Simulation summary

α-cristobalite SiO2(101) with 4.9 single silanols per nm², band of the Si-O stretch of O bonded to Si and Zr (one mode per cell) at the reacting site before the step Zr-O-H* + Hf(NMe2)4 → Zr-O-Hf(NMe2)3* + HNMe2 (earlier: ZrCl4 binds at O-H and loses Cl as HCl, then H2O replaces the grafted group's Cl with OH, releasing HCl (three times)), 1.6 nm² cell
functional: r2SCAN+rVV10
remark: not checked against measurements
infrared band strength per cell for out-of-plane polarisation: 400 km/mol